[r2SCAN molecular dynamics] Si0.5Ge0.5(100)-(2×1), with one H on each dimer atom, recoil ejection of GeH from the surface, kick along the outward normal to the group GeH as a whole, which has 2 Ge-Ge and 1 Ge-Si bonds to the surface and whose Ge lies 1.45 Å below the highest atom, 1.22 nm² cell at 0 K, one trajectory after a recoil of 8.735 eV: largest displacement in the slab (as the GeH comes clear) = 1.11 Å
[r2SCAN molecular dynamics] Cl-terminated Si(111) (one Cl per surface Si atom), recoil ejection of SiCl from the surface, one run with SiCl recoiling as a unit at an initial 8.435 eV along the outward normal, bound to the surface by 3 Si–Si bonds, its Si starting 2.06 Å below the uppermost atom, 1.15 nm² supercell at 0 K: largest displacement in the slab (as the SiCl comes clear) = 0.15 Å